{"formula": "a-Ga-Zn-O (cation ratio Ga:Zn = 2:1)", "case": "Ga atom (bonded to 5 O; 3.75 Å from the defect) at an O vacancy holding two H (charge 0; as two H on metals; the missing O was bonded to 2 Ga and 1 Zn; nearest metals Ga at 1.7 Å, Ga at 1.9 Å, Zn at 2.0 Å, Zn at 3.0 Å and Ga at 3.1 Å)", "xc": "r2SCAN", "remark": "such values missed their lab check; a learned potential made the glass", "⁷¹Ga quadrupolar coupling constant C_Q [MHz]": 14.0, "EFG tensor asymmetry": 0.60}